Simulation summary

crystal & case & theory & remark & result \\
\hline
reaction MoH2Cp2* + H* → MoHCp2* + H2* on Mo(110) & - & harmonic transition-state theory on optB88-vdW//rev-vdW-DF2 & the same calculation in rev-vdW-DF2 missed its lab check on barriers; an adsorbate's ring lies on the surface, and has nearly left its metal; the barrier may be far too high, as the path may not begin at the reactant's lowest pose; probably too high; only an estimate, as no saddle converged & log10 of the site-normalized forward rate constant in s⁻¹ at unit coverages, 200 °C -14.3; log10 of the site-normalized forward rate constant in s⁻¹ at unit coverages, 300 °C -8.9; log10 of the site-normalized forward rate constant in s⁻¹ at unit coverages, 400 °C -5.1; log10 kb (s⁻¹ per site, unit coverages) at 300 °C -2.8 \\
the reaction Al(C2H5)3* → Al(C2H5)2* + C2H5* on Al/Ir-terminated IrAl(110) precovered with 15.6 Ir per nm² & 1.02 nm² cell & harmonic transition-state theory on r2SCAN+rVV10//rev-vdW-DF2 & the same calculation in rev-vdW-DF2 missed its lab check on clean surfaces' barriers; a bond is so stretched that an adsorbate may be little more than its pieces; an adsorbed state may be short-lived; it may split as it lands; no saddle, as the path falls straight to the products; may be too fast, as any rise to the separated fragments isn't counted & log10(k1/s⁻¹), forward step, T = 200 °C 11.6; log10(k1/s⁻¹), forward step, T = 300 °C 11.6; log10(k1/s⁻¹), forward step, T = 400 °C 11.7 \\
reaction Rh(MeCp)(chd)* → Rh(cyclo[C(CH2)CHCHCHCH])(chd)* + H* on Rh(111) precovered with 1.3 (MeCp) per nm² & 1.57 nm² cell, chd: 1,3-cyclohexadiene & harmonic transition-state theory on rev-vdW-DF2 & this method missed its lab check on clean surfaces' barriers; may be too fast, as any rise to the separated fragments isn't counted & log10(k1/s⁻¹), forward step, T = 200 °C 9.7; log10(k1/s⁻¹), forward step, T = 300 °C 10.2; log10(k1/s⁻¹), forward step, T = 400 °C 10.6 \\
CH₃F* → CH₃* + F* on θ-CuAl₂(101) (Al/Cu-terminated) & - & harmonic transition-state theory on RPBE//rev-vdW-DF2 & - & log10(k1/s⁻¹), forward step, T = 200 °C 7.8; log10(k1/s⁻¹), forward step, T = 300 °C 8.7; log10(k1/s⁻¹), forward step, T = 400 °C 9.2; log10 kb (s⁻¹ per site, unit coverages) at 300 °C -9.0; reactive sticking coefficient at 300 °C (log10) -6.2 \\